compound, symmetry, case, theory, remark, result, measured
Co2Sn3Pb, "Fmm2, #42", at 4 GPa, r2SCAN meta-GGA, without LO-TO splitting, highest zone-center phonon frequency 226 cm⁻¹, -
Mg2Cd2HgTe5, "Imm2, #44", -, DFT-LDA, -, hole mass (harmonic mean over directions) 0.197 m_e, -
alpha-ZnP2, P43212, -, r2SCAN meta-GGA, -, lattice constant a 5.059 Å; lattice constant c 18.44 Å; density 3.585 g/cm³; mean distance to the nearest neighbour 2.232 Å; shortest distance from Zn to its first shell of neighbours 2.349 Å; longest distance from Zn to its first shell of neighbours 2.399 Å, "a = 5.07, c = 18.65 Å (tetragonal), density 3.51 g/cm³ (tetragonal)"
AlGa2NAs2, "Imm2, #44", +1.5% uniaxial strain along [100], r2SCAN meta-GGA, -, longest distance from Al to its first shell of neighbours 2.037 Å; mean transverse strain -0.404 %, -